DFT results

At the optB88-vdW//rev-vdW-DF2 level, MoF5* → MoF4* + F* on Cl-precovered, Si-terminated tetragonal MoSi2(112) (6.5 Cl/nm²) (1.24 nm² cell) (remark: the same calculation in rev-vdW-DF2 missed its lab check on clean surfaces' barriers; the surface itself rearranges; the layer rearranges into a higher form than its reference, and a lower one may exist; may include a further rebuilding of the surface) shows an activation barrier from the adsorbed reactant of 0.52 eV and an energy of the transition state relative to the gas-phase reactant of -0.84 eV.